{"compound": "rhombohedral SnGeSi6", "space_group": "R3m, #160", "system": "biaxially strained by +2.4% in the (0001) plane", "method": "SevenNet-0 (machine-learned potential)", "mean atomic volume [Å^3/atom]": 22.9}
{"compound": "orthorhombic InSb", "space_group": "Immm, #71", "method": "revTPSS", "density of states within about 0.4 eV of the Fermi energy [states/eV per atom]": 0.391, "energy difference ΔE with respect to the wurtzite phase [meV/atom]": -1.53}
{"compound": "monoclinic Bi4O4SeTe", "space_group": "C2/m, #12", "system": "uniaxially strained by -1.5% along [001]", "method": "DFT (PBE)", "strain-induced change in total energy [meV/atom]": 1.541, "σ (uniaxial, tension positive) [GPa]": -1.586}
{"compound": "PtCoCu2", "space_group": "R3m", "method": "optB88-vdW", "net spin moment [μ_B/atom]": 0.46}
{"compound": "tetragonal TiVCN", "space_group": "P4/mmm, #123", "system": "in the unit cell of TiNbCN", "method": "AM05", "density of states within about 0.2 eV of the Fermi energy [states/eV per atom]": 0.608, "average Fermi velocity [10⁵ m/s]": 4.268}
{"compound": "monoclinic NbVWO8", "space_group": "Cm, #8", "method": "HSE06 hybrid DFT", "calculated minimum direct energy gap [eV]": 3.075}
{"compound": "27R-SiC", "space_group": "R3m", "system": "+1.5% uniaxial strain along [0001]", "measured": "unstrained SiC (6H, P63mc): band gap 3.03 eV", "method": "GFN1-xTB (tight binding)", "calculated energy gap [eV]": 2.30}
{"compound": "orthorhombic H2MnFeO4", "space_group": "Pmc21, #26", "system": "uniaxially strained by -1.5% along [010]", "method": "r2SCAN meta-GGA", "mean atomic volume [Å^3/atom]": 8.4}
{"compound": "orthorhombic Co2NiSi6", "space_group": "Immm, #71", "method": "SevenNet-l3i5 (machine-learned potential)", "mean atomic volume [Å^3/atom]": 12.9}
{"compound": "tetragonal CsKH2F4", "space_group": "I422, #97", "method": "DFT-LDA", "calculated minimum direct energy gap [eV]": 6.197}
{"compound": "trigonal PtPdNi2Si2", "space_group": "P3m1, #156", "method": "DFT (PBEsol)", "calculated energy gap [eV]": 0.00}
{"compound": "tetragonal MnPdPt2", "space_group": "P4mm, #99", "system": "in the unit cell of MnPdCo2", "method": "r2SCAN meta-GGA", "net spin moment [μ_B/atom]": 1.01}
{"compound": "hexagonal VN", "space_group": "P63/mmc, #194", "method": "DFT (PBEsol)", "density of states within about 0.2 eV of the Fermi energy [states/eV per atom]": 0.465, "average Fermi velocity [10⁵ m/s]": 2.757, "energy relative to the rock-salt phase [meV/atom]": -91.84}
{"compound": "monoclinic TaW3GeSi7", "space_group": "Cm, #8", "method": "r2SCAN meta-GGA", "mean atomic volume [Å^3/atom]": 13.9}
{"compound": "tetragonal CaTiO3 perovskite", "system": "uniaxially strained by -1% along [110]", "method": "PET-OMAD-S (machine-learned potential)", "strain-induced change in total energy [meV/atom]": 0.961, "σ (uniaxial, tension positive) [GPa]": -2.825}
{"compound": "cubic MnRhAuSn", "space_group": "F-43m, #216", "system": "at a pressure of 15 GPa", "method": "DFT (PBE)", "net spin moment [μ_B/atom]": 0.97}